Simulation summary

According to PET-OMat-S (machine-learned potential), TiCoNiAl [P4mm, No. 99] has a shear modulus (Hill average) of 58.12 GPa, a Young's modulus (Hill average) of 155.0 GPa, an elastic constant C11 of 193.2 GPa, an elastic constant C12 of 120.2 GPa, an elastic constant C13 of 143.1 GPa and an elastic constant C33 of 209.7 GPa.